DFT results

When Sr2SeSO2 (Cc) (biaxially strained by +3% in the (001) plane) is calculated with GLLB-SC (remark: doubtful), the harmonic average of the effective mass of holes over crystal directions is 2.110 m0.
When intermetallic Fe2PtCo (Pmmm) is calculated with PBEsol, the density of states within about 0.2 eV of the Fermi energy is 1.018 states/eV per atom, the average v_F is 3.084 10⁵ m/s, the spin polarisation of the electronic states near the Fermi level is -61.43 % and the max. atomic spin moment m_s is 2.713 μB.